Relaxed structures from a DFT study of these cases:
- B on Si's site with added H near the interface of Si3N4 on Si(001)
- B on Si's site near the interface of Si3N4 on Si(001)

They can include metastable forms and reference structures, such as a clean host or a free molecule. Learned potentials proposed many of the starting structures, and made any amorphous part.

A periodic cell (BH19N72Si162, charge -1, net moment 1 μB), relaxed in r2SCAN:
254
Lattice="11.5491 0 0 0 11.5491 0 0.5542 0.4135 28.1478" pbc="T T T"
N 6.867 3.532 0.023
Si 6.565 8.95 0.041
N 11.403 5.029 0.089
N 6.558 10.638 0.117
H 0.122 5.986 0.284
N 4.046 3.931 0.461
N 4.163 0.225 0.57
Si 9.718 0.457 0.799
Si 9.924 4.561 0.978
Si 9.721 8.468 0.97
Si 2.487 3.459 1.144
Si 5.649 3.799 1.213
Si 2.555 11.519 1.235
Si 2.828 7.724 1.328
Si 5.653 11.415 1.411
Si 5.222 7.832 1.549
Si 9.974 2.369 2.218
Si 2.139 5.661 2.344
Si 9.778 6.391 2.378
Si 5.898 5.807 2.513
Si 9.641 10.204 2.485
Si 6.002 1.918 2.578
Si 2.177 9.638 2.576
Si 2.276 1.804 2.704
Si 5.731 9.678 2.931
Si 8.046 2.161 3.73
Si 0.2 6.053 3.698
Si 0.211 2.148 3.788
Si 7.888 6.05 3.782
Si 0.114 9.884 3.766
Si 3.978 5.77 3.892
Si 7.84 9.845 3.961
Si 4.155 1.929 4.057
Si 3.854 9.733 4.222
Si 0.199 4.107 5.113
Si 7.946 4.077 5.128
Si 0.192 7.923 5.136
Si 0.18 0.223 5.197
Si 7.91 0.268 5.234
Si 4.061 3.925 5.307
Si 3.967 7.7 5.324
Si 7.877 7.885 5.258
Si 4.02 0.12 5.497
Si 9.85 4.057 6.526
Si 9.83 0.178 6.607
Si 2.078 4.029 6.571
Si 6.035 4.029 6.569
Si 2.037 7.844 6.62
Si 5.947 7.836 6.61
Si 9.851 7.855 6.557
Si 2.028 0.201 6.695
Si 6.027 0.184 6.692
Si 9.836 2.149 7.927
Si 9.85 5.947 7.946
Si 5.993 2.144 7.989
Si 2.057 2.152 7.996
Si 2.073 5.93 7.968
Si 5.985 5.929 7.97
Si 2.087 9.766 7.983
Si 5.992 9.755 7.983
Si 9.851 9.764 7.952
Si 7.93 2.147 9.321
Si 4.026 2.152 9.308
Si 4.023 5.95 9.3
Si 7.918 5.952 9.306
Si 7.926 9.719 9.319
Si 4.034 9.776 9.317
Si 11.709 2.15 9.37
Si 0.195 5.92 9.367
Si 0.202 9.764 9.38
Si 4.02 0.185 10.612
Si 7.942 0.157 10.573
Si 0.227 0.196 10.677
Si 3.999 4.064 10.7
Si 7.913 4.071 10.71
Si 4.023 7.845 10.707
Si 7.885 7.816 10.743
Si 0.215 4.045 10.785
Si 11.742 7.823 10.757
Si 5.999 11.714 11.861
Si 5.944 4.114 12.012
Si 9.826 11.674 11.972
Si 2.157 0.273 12.052
Si 9.819 4.069 12.101
Si 2.127 7.841 12.134
Si 5.927 7.824 12.105
Si 9.806 7.785 12.113
Si 2.154 4.032 12.175
Si 6.123 2.098 13.113
Si 9.867 2.059 13.277
Si 2.09 9.868 13.341
Si 5.966 9.867 13.287
Si 9.804 9.76 13.359
Si 2.312 2.123 13.569
Si 2.146 5.937 13.604
Si 5.871 5.909 13.564
Si 9.807 5.92 13.6
H 4.87 2.277 14.357
Si 7.921 2.015 14.529
Si 11.781 2.024 14.602
Si 4.044 10.084 14.601
Si 7.861 9.744 14.674
Si 11.714 9.789 14.72
Si 7.804 5.847 14.918
B 3.762 2.191 15.032
Si 11.764 5.925 14.993
Si 4.011 5.895 15.12
Si 7.82 11.721 15.926
Si 4.103 8.228 15.955
Si 11.627 11.732 16.033
Si 3.945 0.447 16.068
Si 7.835 3.742 16.074
Si 11.699 3.79 16.104
Si 7.755 7.872 16.145
Si 11.835 7.983 16.246
Si 3.908 3.647 16.484
H 9.6 9.792 17.138
Si 9.658 0.683 17.281
Si 9.772 3.159 17.273
Si 9.73 8.302 17.3
Si 5.955 11.733 17.349
Si 5.875 8.541 17.45
Si 2.354 8.689 17.397
Si 1.985 11.793 17.4
Si 6.114 3.211 17.621
Si 1.796 3.311 17.734
N 6.006 10.156 18.143
N 2.108 10.252 18.267
N 6.258 1.549 18.45
N 1.6 1.639 18.492
N 2.761 7.445 18.558
N 5.646 7.4 18.748
H 6.376 6.695 18.806
N 9.79 4.001 18.869
N 6.627 4.332 18.928
N 1.323 4.534 18.948
H 11.57 7.19 18.913
H 6.738 10.14 18.863
N 4.007 5.111 19.442
Si 4.171 6.841 19.406
N 11.119 9.896 19.441
Si 9.912 11.16 19.396
Si 1.344 7.341 19.546
Si 9.813 8.716 19.605
Si 8.206 4.068 19.654
Si 11.318 4.249 19.752
Si 1.235 10.154 19.79
Si 0.763 1.367 20.048
N 8.735 10.076 20.117
N 10.65 0.864 20.242
Si 6.404 1.687 20.198
Si 5.358 4.304 20.176
Si 2.459 4.902 20.261
H 10.03 1.649 20.412
N 7.811 2.622 20.606
N 1.618 8.741 20.562
N 5.095 2.707 20.694
N 0.487 2.925 20.656
N 1.737 6.341 20.825
N 1.577 11.538 20.814
H 3.994 10.248 20.87
N 9.291 7.763 20.984
H 6.128 8.674 21.024
N 8.38 5.051 21.074
N 4.153 7.179 21.188
N 10.942 5.07 21.267
N 5.987 0.564 21.498
Si 2.575 7.731 21.53
H 6.51 5.791 21.596
Si 8.344 9.218 21.591
N 5.774 5.098 21.661
Si 9.585 6.15 21.671
N 6.617 9.219 21.734
N 3.08 4.379 21.813
N 3.983 10.397 21.881
Si 11.241 3.491 22.039
Si 8.289 3.59 21.981
Si 4.881 1.798 22.147
Si 4.28 5.706 22.205
Si 2.646 11.476 22.224
Si 5.697 10.575 22.283
N 3.167 1.576 22.364
N 9.775 2.78 22.374
H 11.595 8.75 22.463
Si 2.499 3.109 22.83
H 11.027 11.569 22.796
N 11.309 7.975 23.052
N 2.413 8.079 23.12
N 0.815 3.044 23.214
N 8.962 9.54 23.226
N 9.283 6.418 23.41
N 7.985 3.81 23.7
N 5.439 2.033 23.809
Si 9.816 8.085 23.822
N 2.099 10.839 23.807
N 10.892 11.524 23.807
N 8.221 0.943 23.852
Si 9.1 2.417 23.894
N 4.216 5.946 23.914
Si 1.104 7.432 23.934
N 6.05 10.823 23.996
N 1.354 5.789 24.096
H 4.438 7.924 24.235
Si 9.228 11.08 24.171
Si 2.67 9.249 24.317
Si 6.587 0.882 24.436
N 3.078 3.527 24.372
H 0.591 5.274 24.524
Si 8.387 5.327 24.469
Si 2.824 5.201 24.743
N 4.304 8.821 24.693
Si 11.981 2.742 24.836
Si 0.799 11.538 24.771
N 7.039 6.301 24.881
Si 5.492 5.639 25.013
N 10.273 2.513 25.064
Si 4.465 2.794 25.061
N 1.408 8.433 25.331
Si 5.56 9.77 25.281
N 1.292 1.485 25.532
N 10.098 8.395 25.549
N 5.239 4.136 25.786
N 8.811 10.835 25.849
N 11.945 4.079 25.905
N 9.113 4.888 26.003
N 11.887 10.714 26.145
N 6.581 1.009 26.182
Si 10.302 3.723 26.244
N 3.927 1.729 26.309
N 6.986 8.838 26.278
Si 11.664 9.035 26.26
Si 8.822 9.223 26.35
Si 6.768 7.074 26.439
N 2.815 5.334 26.485
N 4.753 10.579 26.518
N 5.193 6.517 26.568
Si 2.308 1.714 26.936
Si 5.042 0.634 26.996
H 4.045 10.036 26.995
Si 8.006 11.936 27.025
Si 4.444 5.059 27.068
Si 1.418 4.572 27.159
H 10.245 3.255 27.626
Si 8.589 5.086 27.675
N 7.793 6.584 27.683
Si 12.002 11.075 27.824
N 9.04 1.322 27.897
N 2.062 3.178 27.936
H 3.001 8.322 28.045
N 11.607 9.245 28.027
N 2.044 11.88 27.991
H 7.761 2.978 28.117
H 8.383 7.314 28.071
N 8.848 9.001 28.061

A periodic cell (BH19N72Si162, charge -1, net moment 1 μB), relaxed in r2SCAN:
254
Lattice="11.5491 0 0 0 11.5491 0 0.5542 0.4135 28.1478" pbc="T T T"
N 6.858 3.532 0.029
Si 6.564 8.948 0.041
N 11.4 5.027 0.086
N 6.559 10.637 0.122
H 0.112 5.986 0.279
N 4.034 3.936 0.463
N 4.155 0.219 0.569
Si 9.713 0.458 0.801
Si 9.923 4.554 0.978
Si 9.72 8.468 0.97
Si 2.476 3.464 1.146
Si 5.636 3.799 1.215
Si 2.546 11.52 1.238
Si 2.806 7.727 1.329
Si 5.642 11.412 1.412
Si 5.204 7.833 1.54
Si 9.961 2.368 2.223
Si 2.117 5.667 2.351
Si 9.763 6.387 2.375
Si 5.875 5.807 2.508
Si 9.625 10.204 2.484
Si 5.983 1.917 2.579
Si 2.153 9.639 2.58
Si 2.258 1.808 2.705
Si 5.705 9.676 2.927
Si 8.024 2.163 3.728
Si 0.171 6.055 3.712
Si 0.191 2.146 3.796
Si 7.861 6.049 3.769
Si 0.087 9.88 3.778
Si 3.957 5.772 3.893
Si 7.811 9.85 3.949
Si 4.135 1.931 4.059
Si 3.83 9.733 4.223
Si 0.167 4.107 5.122
Si 7.913 4.079 5.122
Si 0.148 0.222 5.206
Si 7.876 0.27 5.228
Si 0.143 7.924 5.161
Si 7.827 7.886 5.235
Si 4.032 3.928 5.308
Si 3.932 7.7 5.327
Si 3.99 0.122 5.497
Si 9.807 4.058 6.528
Si 9.786 0.18 6.608
Si 2.048 4.03 6.575
Si 6.004 4.031 6.571
Si 2.004 7.844 6.627
Si 5.914 7.838 6.608
Si 9.766 7.858 6.56
Si 1.998 0.2 6.697
Si 5.995 0.186 6.691
Si 9.786 2.149 7.929
Si 9.77 5.95 7.946
Si 5.957 2.146 7.992
Si 2.022 2.151 7.996
Si 2.033 5.929 7.974
Si 5.947 5.931 7.971
Si 2.046 9.766 7.986
Si 5.949 9.756 7.984
Si 9.758 9.767 7.955
Si 7.885 2.149 9.339
Si 3.989 2.152 9.311
Si 7.851 5.933 9.345
Si 11.674 5.938 9.332
Si 3.991 5.952 9.302
Si 11.674 9.729 9.334
Si 4.001 9.779 9.32
Si 11.665 2.148 9.354
Si 7.846 9.757 9.371
Si 4.012 0.186 10.619
Si 11.666 11.702 10.604
Si 7.828 0.203 10.656
Si 3.996 4.064 10.701
Si 11.678 4.067 10.736
Si 4.003 7.847 10.709
Si 11.709 7.818 10.75
Si 7.826 4.047 10.763
Si 7.852 7.822 10.752
Si 2.053 11.704 11.907
Si 5.896 0.289 12.021
Si 9.769 11.673 11.973
Si 5.866 4.028 12.131
Si 2.077 4.113 12.064
Si 9.77 4.067 12.102
Si 2.104 7.831 12.126
Si 5.905 7.834 12.115
Si 9.783 7.784 12.114
Si 1.892 2.091 13.157
Si 9.742 2.056 13.279
Si 2.08 9.855 13.342
Si 5.957 9.879 13.289
Si 9.785 9.759 13.359
Si 5.709 2.136 13.541
Si 2.147 5.931 13.604
Si 5.871 5.915 13.566
Si 9.795 5.918 13.598
H 3.163 2.194 14.357
Si 7.795 2.02 14.539
Si 11.655 2.02 14.597
Si 4.046 10.081 14.603
Si 7.854 9.747 14.683
Si 11.706 9.782 14.712
Si 7.806 5.844 14.927
B 4.281 2.17 15.035
Si 11.766 5.923 14.984
Si 4.034 5.893 15.121
Si 7.861 11.723 15.938
Si 4.131 8.227 15.956
Si 11.671 11.724 16.025
Si 4.074 0.436 16.08
Si 7.892 3.741 16.085
Si 11.755 3.791 16.097
Si 7.774 7.87 16.147
Si 11.851 7.98 16.243
Si 4.085 3.641 16.474
H 9.62 9.789 17.142
Si 9.707 0.682 17.278
Si 9.829 3.158 17.273
Si 9.749 8.299 17.303
Si 2.053 0.259 17.379
Si 2.384 8.683 17.387
Si 6.031 11.702 17.391
Si 5.91 8.535 17.462
Si 6.196 3.216 17.641
Si 1.875 3.296 17.712
N 6.066 10.132 18.191
N 2.148 10.257 18.243
N 6.315 1.545 18.467
N 1.652 1.638 18.481
N 2.794 7.438 18.548
N 5.68 7.379 18.744
H 6.386 6.646 18.762
N 9.838 3.998 18.871
N 6.682 4.34 18.95
N 1.379 4.518 18.928
H 11.603 7.181 18.901
H 6.807 10.092 18.901
N 4.05 5.106 19.445
Si 4.203 6.837 19.405
N 11.158 9.892 19.43
Si 9.953 11.159 19.391
Si 1.378 7.335 19.533
Si 9.849 8.714 19.607
Si 8.258 4.067 19.665
Si 11.369 4.247 19.744
Si 1.275 10.154 19.771
Si 0.807 1.367 20.036
N 8.778 10.078 20.122
N 10.694 0.866 20.233
Si 6.447 1.688 20.212
Si 5.404 4.308 20.185
Si 2.501 4.895 20.254
H 10.072 1.651 20.392
N 1.655 8.738 20.543
N 7.856 2.619 20.614
N 5.138 2.712 20.703
N 0.531 2.924 20.651
N 1.77 6.334 20.812
N 1.618 11.536 20.799
H 4.022 10.243 20.871
N 9.325 7.762 20.986
H 6.157 8.675 21.021
N 8.421 5.05 21.084
N 4.179 7.18 21.188
N 10.982 5.067 21.261
N 6.018 0.565 21.507
Si 2.599 7.728 21.524
H 6.538 5.805 21.607
Si 8.375 9.217 21.591
N 5.808 5.106 21.672
Si 9.624 6.149 21.675
N 6.647 9.221 21.729
N 3.111 4.377 21.812
N 4.011 10.396 21.882
Si 11.272 3.486 22.033
Si 8.323 3.591 21.988
Si 4.91 1.799 22.15
Si 4.307 5.706 22.206
Si 2.674 11.475 22.219
Si 5.724 10.574 22.284
N 3.194 1.576 22.359
N 9.808 2.781 22.382
H 11.607 8.759 22.474
Si 2.525 3.107 22.827
H 11.037 11.571 22.796
N 11.323 7.974 23.049
N 2.426 8.082 23.111
N 0.84 3.039 23.211
N 8.981 9.538 23.23
N 9.308 6.413 23.416
N 8.008 3.805 23.703
N 5.457 2.033 23.815
Si 9.832 8.082 23.826
N 2.116 10.842 23.802
N 10.907 11.522 23.806
N 8.238 0.942 23.856
Si 9.123 2.413 23.897
N 4.233 5.946 23.915
Si 1.121 7.432 23.929
N 6.07 10.82 23.998
N 1.371 5.789 24.085
H 4.451 7.922 24.233
Si 9.243 11.078 24.175
Si 2.684 9.25 24.311
Si 6.602 0.88 24.439
N 3.095 3.527 24.371
H 0.607 5.274 24.512
Si 8.405 5.322 24.473
Si 2.838 5.202 24.739
N 4.316 8.82 24.689
Si 11.998 2.744 24.832
Si 0.815 11.539 24.768
N 7.055 6.296 24.884
Si 5.507 5.636 25.016
N 10.292 2.506 25.07
Si 4.479 2.793 25.065
N 1.42 8.434 25.325
Si 5.572 9.768 25.28
N 1.305 1.486 25.529
N 10.109 8.394 25.553
N 5.249 4.136 25.792
N 11.956 4.086 25.894
N 8.822 10.835 25.854
N 9.121 4.877 26.011
N 11.901 10.714 26.142
N 6.586 1.004 26.186
Si 10.318 3.718 26.247
N 3.934 1.729 26.311
N 6.993 8.837 26.278
Si 11.675 9.036 26.259
Si 6.779 7.073 26.441
Si 8.83 9.222 26.352
N 2.821 5.338 26.481
N 4.758 10.576 26.515
N 5.204 6.516 26.568
Si 2.314 1.717 26.936
Si 5.044 0.63 26.997
H 4.048 10.032 26.987
Si 8.009 11.935 27.03
Si 4.447 5.061 27.068
Si 1.422 4.577 27.153
H 10.282 3.252 27.631
Si 8.588 5.078 27.679
N 7.801 6.581 27.686
Si 12.002 11.078 27.822
N 9.039 1.329 27.898
N 2.061 3.182 27.932
H 2.977 8.323 28.046
N 11.607 9.249 28.026
N 2.041 11.884 27.991
H 7.75 2.977 28.122
H 8.394 7.309 28.074
N 8.847 9 28.062

A periodic cell (BH19N72Si162), relaxed in HSE06:
254
Lattice="11.5491 0 0 0 11.5491 0 0.5542 0.4135 28.1478" pbc="T T T"
N 6.868 3.534 0.032
Si 6.564 8.945 0.035
N 11.413 5.01 0.097
N 6.548 10.633 0.113
H 0.103 5.979 0.266
N 4.048 3.948 0.457
N 4.157 0.221 0.563
Si 9.71 0.452 0.803
Si 9.932 4.547 0.982
Si 9.725 8.47 0.961
Si 2.493 3.47 1.143
Si 5.647 3.805 1.216
Si 2.55 11.525 1.235
Si 2.825 7.729 1.355
Si 5.643 11.412 1.408
Si 5.219 7.834 1.56
Si 9.965 2.361 2.226
Si 2.133 5.664 2.356
Si 9.778 6.385 2.373
Si 5.892 5.807 2.52
Si 9.638 10.2 2.486
Si 5.989 1.916 2.579
Si 2.172 9.647 2.591
Si 2.271 1.811 2.705
Si 5.722 9.682 2.937
Si 8.034 2.156 3.736
Si 0.187 6.05 3.711
Si 0.201 2.144 3.798
Si 7.883 6.047 3.78
Si 0.102 9.88 3.782
Si 3.971 5.77 3.898
Si 7.833 9.846 3.964
Si 4.146 1.929 4.064
Si 3.847 9.737 4.233
Si 0.18 4.105 5.123
Si 7.931 4.076 5.13
Si 0.163 0.221 5.212
Si 7.896 0.266 5.243
Si 0.164 7.918 5.157
Si 4.047 3.926 5.313
Si 3.95 7.698 5.329
Si 7.859 7.88 5.255
Si 4.005 0.123 5.509
Si 9.826 4.056 6.537
Si 9.809 0.176 6.628
Si 2.061 4.027 6.576
Si 6.02 4.027 6.574
Si 2.02 7.839 6.626
Si 5.933 7.831 6.612
Si 9.809 7.847 6.582
Si 2.011 0.199 6.707
Si 6.013 0.182 6.703
Si 9.808 2.153 7.943
Si 5.973 2.146 7.998
Si 2.037 2.152 8.004
Si 2.051 5.926 7.977
Si 5.965 5.925 7.977
Si 9.808 5.934 7.977
Si 5.97 9.746 7.989
Si 2.063 9.758 7.99
Si 9.803 9.758 7.981
Si 4.004 2.151 9.317
Si 7.901 2.153 9.341
Si 4.005 5.945 9.304
Si 4.015 9.76 9.318
Si 11.687 2.154 9.372
Si 7.871 5.929 9.352
Si 11.719 5.914 9.374
Si 7.875 9.73 9.367
Si 11.718 9.739 9.38
Si 4.011 0.169 10.601
Si 7.878 0.184 10.619
Si 11.718 0.178 10.644
Si 3.994 4.067 10.71
Si 4.008 7.832 10.718
Si 11.737 4.047 10.796
Si 7.846 4.05 10.771
Si 7.854 7.806 10.772
Si 11.731 7.805 10.778
Si 5.939 0.234 11.933
Si 2.104 0.221 11.971
Si 9.791 11.683 11.972
Si 5.873 4.022 12.12
Si 9.791 4.066 12.108
Si 5.895 7.807 12.142
Si 9.789 7.781 12.127
Si 2.139 4.022 12.168
Si 2.127 7.812 12.161
Si 9.8 2.061 13.289
Si 2.078 9.862 13.326
Si 5.958 9.874 13.274
Si 2.33 2.047 13.448
Si 5.691 2.059 13.408
Si 9.788 9.768 13.355
Si 5.851 5.883 13.618
Si 9.791 5.913 13.611
Si 2.148 5.904 13.654
Si 7.783 2.014 14.491
Si 11.788 2.012 14.557
B 4.024 2.057 14.636
Si 4.038 10.127 14.573
Si 7.851 9.759 14.671
Si 11.706 9.799 14.704
Si 7.798 5.852 14.942
Si 11.752 5.927 15.004
H 4.023 3.149 15.21
Si 4.011 6.002 15.228
Si 4.105 8.309 15.949
Si 7.842 11.742 15.918
Si 4.003 0.514 15.991
Si 11.642 11.745 16.017
Si 7.835 3.725 16.057
Si 11.715 3.772 16.075
Si 7.76 7.893 16.144
Si 11.823 8.002 16.235
H 9.604 9.831 17.137
Si 9.68 0.681 17.273
Si 9.781 3.141 17.274
Si 9.731 8.338 17.299
Si 5.983 11.758 17.328
Si 2.017 0.284 17.357
Si 3.974 4.276 17.361
Si 5.883 8.59 17.429
Si 2.342 8.727 17.363
Si 6.184 3.22 17.677
Si 1.755 3.31 17.758
N 6.023 10.191 18.138
N 2.133 10.288 18.231
N 6.293 1.567 18.455
N 1.611 1.656 18.483
N 2.753 7.441 18.501
N 5.625 7.424 18.706
H 6.77 10.177 18.839
N 9.797 3.996 18.869
N 1.276 4.553 18.933
H 6.411 6.811 18.887
H 11.564 7.213 18.861
N 6.686 4.353 18.953
N 4.003 5.059 19.229
Si 4.158 6.874 19.35
N 11.149 9.9 19.419
Si 9.943 11.164 19.385
Si 1.339 7.359 19.493
Si 9.837 8.726 19.608
Si 8.243 4.075 19.684
Si 11.297 4.252 19.763
Si 1.262 10.176 19.753
Si 0.784 1.374 20.042
N 8.776 10.085 20.123
N 10.681 0.871 20.229
Si 6.434 1.692 20.205
Si 5.397 4.284 20.153
Si 2.406 4.907 20.232
H 10.058 1.645 20.428
N 1.649 8.749 20.503
N 7.829 2.635 20.624
N 5.112 2.708 20.683
N 0.511 2.938 20.652
N 1.72 6.353 20.778
N 1.608 11.546 20.791
H 4.03 10.291 20.854
N 9.312 7.771 20.985
H 6.181 8.745 20.963
N 8.398 5.059 21.1
N 4.122 7.127 21.115
N 10.947 5.069 21.274
N 6.008 0.574 21.495
H 6.517 5.801 21.528
Si 2.562 7.734 21.493
N 5.758 5.136 21.587
Si 8.378 9.232 21.596
N 3.107 4.388 21.737
Si 9.603 6.164 21.692
N 6.647 9.24 21.719
N 4.01 10.412 21.867
Si 11.256 3.492 22.042
Si 8.321 3.593 22
Si 4.902 1.795 22.146
Si 4.276 5.707 22.181
Si 2.666 11.483 22.209
N 3.187 1.586 22.335
Si 5.721 10.585 22.285
N 9.798 2.772 22.377
H 11.601 8.759 22.479
Si 2.519 3.115 22.795
H 11.029 11.582 22.802
N 11.319 7.962 23.036
N 2.427 8.086 23.083
N 0.843 3.061 23.202
N 8.986 9.546 23.228
N 9.298 6.427 23.422
N 8.013 3.811 23.705
N 5.455 2.028 23.803
Si 9.833 8.091 23.825
N 2.108 10.851 23.782
N 10.903 11.536 23.811
N 8.239 0.947 23.863
Si 9.124 2.414 23.904
N 4.237 5.946 23.883
Si 1.124 7.435 23.917
N 6.074 10.821 23.993
N 1.387 5.794 24.075
H 4.443 7.933 24.225
Si 9.244 11.083 24.183
N 3.11 3.535 24.327
Si 2.679 9.262 24.289
Si 6.603 0.879 24.441
H 0.63 5.28 24.517
Si 8.408 5.328 24.482
Si 2.849 5.2 24.732
N 4.311 8.837 24.667
Si 12.01 2.757 24.828
Si 0.816 11.552 24.763
N 7.053 6.292 24.883
Si 5.503 5.642 25.005
N 10.304 2.529 25.06
Si 4.477 2.79 25.051
N 1.416 8.45 25.297
Si 5.572 9.771 25.279
N 1.316 1.496 25.519
N 10.112 8.41 25.544
N 5.236 4.141 25.77
N 11.967 4.098 25.889
N 8.815 10.836 25.853
N 9.129 4.888 26.012
N 11.912 10.725 26.136
N 6.584 1.004 26.181
Si 10.329 3.732 26.248
Si 11.675 9.051 26.245
N 3.937 1.73 26.299
N 6.99 8.837 26.274
Si 6.776 7.072 26.437
Si 8.829 9.226 26.352
N 2.827 5.331 26.469
N 5.197 6.517 26.546
N 4.757 10.577 26.508
Si 2.322 1.719 26.936
Si 5.046 0.629 26.994
H 4.049 10.034 26.98
Si 8.006 11.934 27.033
Si 4.452 5.058 27.059
Si 1.433 4.573 27.156
H 10.283 3.244 27.627
Si 8.591 5.082 27.682
N 7.794 6.582 27.684
Si 12.002 11.083 27.818
N 9.037 1.321 27.902
N 2.08 3.184 27.93
N 11.604 9.26 28.009
N 2.04 11.891 27.992
H 7.763 2.981 28.131
H 8.383 7.314 28.068
H 3 8.325 28.072
N 8.846 8.997 28.057
